Computed values

When a substitutional Co impurity at the Si site (next to 1 Si and 3 Sn) in Si₃CSn₂ (space group #156) (1/12 substitution) is calculated with LAK, the density of states within about 0.4 eV of the Fermi level is 0.231 states/eV per atom.
We ran LDA on a substitutional In impurity at the Cd site in CdSnMg₂Se₄ (space group #123) (1/4 substitution) and found that its density of states within about 0.4 eV of the Fermi level is 0.105 states/eV per atom.
When a substitutional vanadium impurity at the Zr site in MoZrS₄ (space group #187) (1/4 substitution) is calculated with r²SCAN, the density of states within about 0.4 eV of the Fermi level is 0.180 states/eV per atom, the spin polarisation near the Fermi level is 57.48 %, the net spin moment of the cell is 1.26 μB and the largest spin moment on one atom is 1.046 μB.
We ran RPBE on MgBa₂ (space group #140) and found that its density of states within about 0.4 eV of the Fermi level is 1.242 states/eV per atom.
When a neutral Nb monovacancy (site 3 of 3) in Nb₂TaC₃ (space group #10) (simulation box of 24 atoms) is calculated with LDA, the density of states within about 0.4 eV of the Fermi level is 0.317 states/eV per atom.
We ran GGA-PBEsol on a substitutional Au impurity at the Ni site in In₂Ni (space group #140) (1/8 substitution) and found that its density of states within about 0.4 eV of the Fermi level is 0.480 states/eV per atom.
We ran GGA-PBEsol on B substituting for N (next to 2 Ti and 4 Zr) in Ti2ZrCN2 (space group I4mm) (1 in 10) and found that its density of states within about 0.4 eV of the Fermi level is 0.326 states/eV per atom.
When a substitutional I impurity at the Te site in zirconium ditelluride (space group #164) (doped at 1 in 18, biaxially strained by -0.75% in the (0001) plane) is calculated with LDA, the density of states within about 0.4 eV of the Fermi level is 0.372 states/eV per atom.
We ran PBE+D3(BJ) on P substituting for S (site 3 of 4) in Cu5ZnS4Te2 (space group P3m1) (8.33% P) and found that its density of states within about 0.4 eV of the Fermi level is 0.415 states/eV per atom.
When substitutional Mn in alpha-iron (x_Mn = 12.5%) is calculated with r²SCAN, the density of states within about 0.4 eV of the Fermi level is 0.646 states/eV per atom, the spin polarisation near the Fermi level is -60.51 %, the net spin moment of the cell is 21.85 μB and the largest spin moment on one atom is 3.256 μB.
We ran r²SCAN on a neutral In antisite on the Al site in ordered Al₀.₇₅In₀.₂₅ (space group #166) (biaxially strained by -1.5% in the (111) plane, cell of 36 atoms) and found that its density of states within about 0.4 eV of the Fermi level is 0.414 states/eV per atom.
We ran GGA-PBE on a substitutional B impurity at the C site (next to 1 Nb, 2 Ta and 3 Ti) in Ta₂NbTi₂C₅ (space group #12) (x_B = 10%) and found that its density of states within about 0.4 eV of the Fermi level is 0.315 states/eV per atom.
When a neutral Al vacancy (site 2 of 4) in Ti2NbAl9 (space group P-1) (24-atom cell) is calculated with vdW-DF2, the density of states within about 0.4 eV of the Fermi level is 0.541 states/eV per atom.
We ran GGA-PBE on Ni2GeSi (space group Pmc21) and found that its density of states within about 0.4 eV of the Fermi level is 0.311 states/eV per atom.
When a substitutional N impurity at the O site (site 1 of 4) in Cu₃BeO₄ (space group #156) (x_N = 25%) is calculated with r²SCAN, the density of states within about 0.4 eV of the Fermi level is 0.586 states/eV per atom.
When orthorhombic PtSi (space group Pnma) is calculated with r²SCAN+rVV10, the density of states within about 0.4 eV of the Fermi level is 0.238 states/eV per atom.
When SnCuNi₂ (space group #38) is calculated with GGA-PBE, the density of states within about 0.4 eV of the Fermi level is 0.607 states/eV per atom.
We ran GGA-PBE on Si₂CGe (space group #160) and found that its density of states within about 0.4 eV of the Fermi level is 0.212 states/eV per atom.
We ran PW91 on Ni3S2 (space group R32) (under -3% of biaxial strain in the (0001) plane) and found that its density of states within about 0.4 eV of the Fermi level is 0.495 states/eV per atom.
We ran PBE+D3(BJ) on ordered Mg₀.₆₂₅Hg₀.₃₇₅ (space group #193) and found that its density of states within about 0.4 eV of the Fermi level is 0.286 states/eV per atom.
When W substituting for Ta in VTaC2 (space group I41/amd) (1 in 8) is calculated with GGA-PBE, the density of states within about 0.4 eV of the Fermi level is 0.513 states/eV per atom.
When tungsten monoboride (space group #15) is calculated with GGA-PBE, the density of states within about 0.4 eV of the Fermi level is 0.314 states/eV per atom.
When a neutral Ti monovacancy (site 1 of 2) in Ti₃LiSe₆ (space group #164) (simulation box of 30 atoms) is calculated with r²SCAN+rVV10, the density of states within about 0.4 eV of the Fermi level is 0.399 states/eV per atom.
When a substitutional Hf impurity at the Ti site in WTi (space group #65) (1/16 substitution) is calculated with GGA-PBE, the density of states within about 0.4 eV of the Fermi level is 1.235 states/eV per atom.